Calculated properties

formula  symmetry  system  theory  remark  result
amorphous 2:1:2 indium-gallium-zinc oxide  -  O vacancy (charge +1; the missing O was bonded to 2 In, 1 Ga and 1 Zn; nearest metals Zn at 1.9 Å, In at 2.2 Å, Ga at 2.4 Å, In at 2.6 Å and Zn at 3.1 Å)  LAK on r²SCAN geometries  not checked against measurements; a learned potential made the glass; it may ionize in a larger cell; this form is never the stable one in HSE06  rms EPR linewidth ΔB_rms (whole pattern, In, Ga and H hyperfine structure) 56.3 mT; root-mean-square width of the entire electron spin resonance spectrum arising from indium, gallium and hydrogen hyperfine interactions (neglecting the nucleus that broadens it most) 31.2 mT; spin-density participation ratio normalised to a cell of about 160 atoms 0.074
Co(0001) (clean surface)  -  reaction [C4H7O]* + Ru(EtCp)2 → EtCp* + [C4H7O]Ru(EtCp)* (Ru(EtCp)2 = bis(ethylcyclopentadienyl)ruthenium) at a full inhibitor layer of butanal (bound by butanal → C4H7O* + ½ H2; 6.1 per nm²), 1.47 nm² periodic slab, gas held at 10 Pa  transition-state theory on optB88-vdW//r²SCAN+rVV10  not checked against measurements; a structure isn't fully relaxed; a surface atom is drawn up, over an unknown barrier; from a constrained structure, not a true saddle; the final products' energy is unknown; with estimated vibrations  log10 of the net rate per site in s⁻¹ at 150 °C, for this reaction in the absence of competing ones -94.7; log10 of the net rate per site in s⁻¹ at 250 °C, for this reaction in the absence of competing ones -76.9; log10 of the net rate per site in s⁻¹ at 350 °C, for this reaction in the absence of competing ones -64.7
rhombohedral Pb₂ZrTiO₆ (lead zirconium titanium oxide)  R3m, rhombohedral  molybdenum substitutional on lead (MoPb), Wyckoff 3a site, 9-fold coordinated by O, mean neighbour distance 2.77 Å  DFT-r2SCAN  a lower state may be missing; the spin is unsure  unpaired-electron count n_unp at a net charge of +4 0.0; unpaired-electron count n_unp at a net charge of +3 1; unpaired-electron count n_unp at a net charge of +2 2; unpaired-electron count n_unp at a net charge of +1 3; unpaired-electron count n_unp at a net charge of -1 3; unpaired-electron count n_unp at a net charge of -2 2
amorphous Al2O3 with 7.2 OH per nm²  -  reaction [C4H9O3P]H* + Ru(EtCp)2 → [C4H9O3P]Ru(EtCp)* + EtCpH (Ru(EtCp)2 = bis(ethylcyclopentadienyl)ruthenium) at a full inhibitor layer of butylphosphonic acid (bound by BuPO3H2 + OH* → PC4H10O3* + H2O; 5.4 per nm²), 1.11 nm² cell, gas at 10 Pa  transition-state theory on rev-vdW-DF2//r²SCAN+rVV10  not checked against measurements; an unconfirmed saddle; one patch of a glass that a learned potential made; the reference layer relaxed to a lower form; the slab has a lower form; with estimated vibrations  Arrhenius activation energy of the reaction from the adsorbed state at 250 °C 3.49 eV; log10 of the forward rate constant from the adsorbed state (s⁻¹) at 250 °C -21.7; log10 of the rate constant of the reverse reaction in s⁻¹ at 250 °C 7.6; log10 of the reaction probability at 250 °C -34.6
aminated monoclinic HfO2(001), with 3.8 bridging NH2 and 3.8 bridging OH per nm²  -  reaction N-H* + HfCl4 → N-HfCl3* + HCl (first ligand exchange), 1.06 nm² slab cell  HSE06-D3(BJ)//r²SCAN+rVV10  not checked against measurements; other bonds change too  overall reaction energy, from separated reactants to separated products -0.47 eV; reaction energy ΔE, separated reactants → adsorbed products (before desorption) -0.84 eV; energy required to desorb the gaseous product 0.37 eV
SiC  P63mc  4H polytype, in shear on (10-10) along [0001], other stresses relaxed  DFT-r2SCAN  -  strain along the plane normal under 1.4% shear 0.0 %; strain along the plane normal under 3.5% shear 0.0 %; strain along the plane normal under 7% shear -0.1 %; strain along the plane normal under 10.5% shear -0.3 %; strain along the plane normal under 14% shear -0.6 %; strain along the plane normal under 17.5% shear -0.9 %
BPSG dielectric containing three boron and two phosphorus atoms per 14 silicon atoms (represented by Si₂₈B₆P₄O₇₅)  -  one Ne atom, at one cell's bottleneck, in a ring of 5 Si, 3 B, 1 P and 9 O atoms, centred 1.92 Å from the nearest atom of the undisturbed glass, closest contact Ne to B 2.30 Å  r²SCAN+rVV10  not checked against measurements; the glass is a bond-switching model; the top is approximate, as no saddle converged  activation energy for permeation, from the gas phase to the top of the easiest path through the glass 0.52 eV; diffusion barrier (highest point on the lowest-barrier path through the glass, relative to the lowest-energy site) 0.70 eV; zero-point vibrational energy correction to the permeation barrier height 0.03 eV
polar orthorhombic (Pca21) ZrO2 with Zn on 3.12% of the cation sites and compensating vacancies on 1.56% of the O sites  -  (111) film at 0% biaxial strain, one quasi-random Zr31ZnO63 cell  DFT-PBEsol  not checked against measurements  lattice constant a 5.257 Å; b-axis length 5.051 Å; c-axis length 5.080 Å
an adatom of F on free-standing monolayer InSe  -  -  DFT-HSE06  the same atoms are lower as another defect; not checked against measurements  binding energy of the free neutral atom to the sheet (positive if bound) 2.12 eV
wurtzite-type AlN with magnesium substituted on 25% and germanium on 25% of the cation sites  -  unstressed, disorder represented by a single Al₂₄Mg₁₂Ge₁₂N₄₈ quasirandom cell  r²SCAN+rVV10  -  mean Born effective charge of nitrogen at right angles to the c axis -2.51 e; mean Z*_33 of N (3 ∥ c) -2.63 e
wurtzite GaN  P6₃mc, hexagonal  iridium substitutional on gallium (IrGa), μ_tot(q = 0) = 2 μB, μ_tot(q = -1) = 3 μB  DD-r²SCAN  -  (0/−1) charge transition level above the VBM 2.70 eV; (0/−1) charge transition level below the CBM 0.99 eV
gaseous VCl3(SMe)  -  name: trichloro(methanethiolato)vanadium  binary-encounter-Bethe (BEB) theory on Hartree-Fock orbitals with an ωB97M-V threshold  not checked against measurements; Hartree-Fock's electronic state may differ from DFT's  total electron-impact ionization cross section Q_ion(70 eV) 17.9 Å²; total electron-impact ionization cross section Q_ion(100 eV) 17.4 Å²; total electron-impact ionization cross section Q_ion(200 eV) 13.7 Å²; total electron-impact ionization cross section Q_ion(500 eV) 8.04 Å²; total electron-impact ionization cross section Q_ion(1000 eV) 4.87 Å²
carbon-containing Σ = 5 (001) twist boundary in face-centred cubic Cu  -  interstitial dopant, areal concentration 3.13×10¹⁸ m⁻²  PBEsol + Landauer transport  the same calculation in r2SCAN missed its lab check on pure metals' clean boundaries; the solute changed the boundary's structure; may not be converged  solute contribution to the specific grain boundary resistance 0.315 fΩ m²; areal resistance 0.475 fΩ m²; mean probability of electron backscattering at the interface 34.5 %; ballistic Landauer conductance per unit area 0.7266 ×10¹⁵ S/m²
the reaction CHNH* → CH* + NH* on Co/Si-terminated CoSi2(110)  -  -  optB88-vdW//rev-vdW-DF2  not checked against measurements  reaction energy at infinite separation of the adsorbed species -0.49 eV
H-atom loss on electron ionization of gaseous WHCl₂ (products: WCl₂⁺ + H + 2 e⁻)  -  -  r²SCAN-D4//ωB97X-D3(BJ)  not checked against measurements  thermodynamic threshold (T = 0 K) 10.87 eV
reaction CoCp2* → Co(cyclo[CCHCHCHCH])(Cp)* + H* on Co/Si-terminated CoSi(100) precovered with 20.5 Co per nm²  -  simulation cell of 1.56 nm² in the surface plane  rev-vdW-DF2  -  breaking C-H bond distance at the TS 1.62 Å; imaginary frequency of the transition state (magnitude, rigid slab) 740 cm^-1; transition-state net Bader charge of the adsorbate -0.39 e; ZPVE correction to the forward barrier height -0.26 eV
gaseous TaFCl4⁺  -  doublet, cation of: tetrachlorofluorotantalum  ωB97X-D3(BJ)  -  lowest Hirshfeld spin population among the chlorine atoms 0.00; highest Cl Hirshfeld spin population 0.50
t-phase ZrO₂ (P42/nmc) doped with 6.25% Ga (cation-site basis) and 3.12% F (anion-site basis)  -  unstressed, disorder represented by a single Zr₃₀Ga₂O₆₂F₂ quasirandom cell  HSE06 on r²SCAN+rVV10 geometries  not checked against measurements  calculated bandgap (counting any defect levels) 5.81 eV
VSi2  P6222  H trapped at a vacancy of Si, H next to 2 V and 1 Si  DFT-r2SCAN  rough, from a coarse k-mesh  V_rel -1.9 Å^3
amorphous In-Ga-Zn oxide (In:Ga:Zn = 2:2:1)  -  In atom (with a share of the trapped electrons; neighbours O at 2.10, 2.12, 2.32 and 2.40 Å; nearest metal In at 2.77 Å; 2.47 Å from the defect) at interstitial H (charge -1; as a hydroxyl; nearest metals In at 2.5 Å, In at 2.7 Å, Ga at 2.8 Å, In at 2.8 Å and In at 2.9 Å)  LAK on r²SCAN geometries  such values missed their lab check, which had only other elements; a learned potential made the glass; metals trap two of the electrons, and in HSE06 such forms are almost never as stable as charge +1; the sign means little, as η is near 1  ¹¹⁵In NQCC (C_Q) -249 MHz; quadrupole asymmetry parameter η 0.92
gas-phase dissociative attachment (e + Ru(CO)₂(PF₃) → PF₃ + Ru(CO)₂⁻)  -  -  r²SCAN-D4//ωB97X-D3(BJ)  not checked against measurements  thermodynamic threshold (T = 0 K) 0.23 eV
clean TiN(100) surface  -  reaction MoOF4 → MoOF3* + F* at a full inhibitor layer of acetic acid (bound by AcOH → C2H3O2* + ½ H2; 5.6 per nm²), less one molecule per cell,, 1.78 nm² periodic slab, gas held at 10 Pa  transition-state theory on r²SCAN+rVV10  not checked against measurements; the product can fall back, so it assumes a further step that takes 1 s; with estimated vibrations  log10 of the net rate per site in s⁻¹ at 250 °C, for this reaction in the absence of competing ones -4.3; log10 of the net rate per site in s⁻¹ at 400 °C, for this reaction in the absence of competing ones -3.3; log10 of the net rate per site in s⁻¹ at 550 °C, for this reaction in the absence of competing ones -2.6
glassy In₂O₃  -  -  r²SCAN on r²SCAN+rVV10 cells  a learned potential made the glass  static dielectric constant 15.25; electronic dielectric constant 4.40
SiCl₄ adsorbed at the bare (110) facet of InAs  -  molecular adsorbate, areal density 0.64 nm⁻²  HSE06-D3//r²SCAN+rVV10  the same calculation in r2SCAN+rVV10 missed its lab check; at best metastable, as a reacted form is lower in r2SCAN+rVV10  adsorption energy E_ads (negative = exothermic) -0.69 eV
bare Mo(110)  -  reaction Mo(NtBu)2(NMe2)2 → Mo(NtBu)2(NMe2)* + NMe2* (Mo(NtBu)2(NMe2)2 = bis(tert-butylimido)bis(dimethylamido)molybdenum) at a full inhibitor layer of pyridine (bound by pyridine → C5H4N* + ½ H2; 4.6 per nm²), less one molecule per cell,, 1.54 nm² cell  r²SCAN+rVV10  not checked against measurements; from a constrained structure, not a true saddle; the top may be a constrained point on the way into the layer  apparent barrier (transition state vs. separated reactants) 1.39 eV; inhibitor-induced shift in transition-state energy (inhibited minus uninhibited surface, each at its best site) 6.04 eV
hcp Ru(11-20) roughened by a half-monolayer strip of its own atoms between two straight steps  -  inter-step distance around 14.1 Å, slab cross-section 120 Å²  DFT-r2SCAN  not checked against measurements  share of surface-reflected electrons that conserve k∥ 0.38; probability of electron reflection into another band 0.50
HF adsorbed on fluorinated monoclinic ZrO2(001), with 7.5 bridging F per nm²  -  coverage 0.93 per nm², reacted: split into F (on Zr) and H (on O), 1 F-H bond opened  RPBE-D3//r²SCAN+rVV10  not checked against measurements  reactive chemisorption energy, gas-phase reference (negative = exothermic) -1.12 eV
H-decorated B_Si near the (001) Si–SiO₂ interface  -  at a depth of 3.7 Å in the Si from interface 1  TASK  one site in one model; one charge is only metastable; the passivant doesn't stay bonded at the defect; its depth differs with its charge; the same calculation in HSE06 missed its lab check  energy of the 0/-1 charge transition level above the valence-band maximum of silicon 1.19 eV; energy of the -1/-2 charge transition level above the valence-band maximum of silicon 1.33 eV
(B_Al + Sc_Al) pair at the 180° (101̄0) DW in wz-AlN  -  zigzag IDB* wall, defect with q = 0 at (0.333, 0.667, 0) + (-0.333, 0.333, -0.5) (non-polar parent cell, fractional), A_wall = 93 Å² per defect, flat-wall switching path  LDA on r²SCAN+rVV10 geometries  not checked against measurements  overall energy barrier for the domain wall to pass the defect, easier direction 3.103 eV; maximum cumulative energy rise as the domain wall passes the defect, harder direction 3.185 eV; pristine-wall migration barrier for the same area of wall 2.976 eV
interstitial O in a stack of amorphous Ta2O5 between TiN(001) electrodes  -  2.2 Å inside the electrode from interface 1, 8.6×10¹³ per cm²  DFT-HSE06  one site in one model; the defect moves or rebonds away from this site; the oxide holds a little charge at the Fermi level; only its sign was checked against measurements  change in n-type Schottky barrier height, ΔSBH_n (positive with rising EWF) -0.04 eV
α-AlF₃(011̄2) (CN = 5 site)  -  ligand transfer F* + SiHCl(CH3)2 → Cl* + SiHF(CH3)2, which hands Cl to a top Al atom (originally bonded to 5 F), lateral cell area of 1.92 nm²  r²SCAN+rVV10  the ligand ends on another atom  zero-point energy correction to the reaction energy, from separated reactants to separated products -0.01 eV
reaction LuBr₂(g) + e⁻ → LuBr⁻(g) + Br(g)  -  -  B2GP-PLYP-D3(BJ)//ωB97X-D3(BJ)  not checked against measurements  thermodynamic threshold (T = 0 K) 3.47 eV